DFT results

r2SCAN+rVV10 predicts that an O atom (in CO; bonded to C) of the adsorbed product of the step W(CO)6 → W(CO)5* + CO* on clean (111) surface of aluminum (coverage 0.91 per nm²) (remark: the product may have lower forms) has an O–C bond length of 1.14 Å and a height along the surface normal, measured from the adsorbate-free slab's topmost heavy atom of 3.2 Å.
r2SCAN+rVV10 gives an O atom (in CHCuO2; bonded to C and Cu; one of 2 alike) of the adsorbed product of the step O-Cu(hfac)* + HCOOH → O-Cu(O2CH)* + Hhfac (earlier: Cu(hfac)2 binds at O-H and loses hfac as Hhfac) on (101) face of alpha-cristobalite SiO$_2$ carrying 4.9 hydroxyls per square nanometre as single silanols (coverage 0.61 per nm²) (remark: the product may have lower forms) an O–C bond length of 1.26 Å, an O–Cu bond length of 2.01 Å and a height along the surface normal, measured from the adsorbate-free slab's topmost heavy atom of 1.4 Å.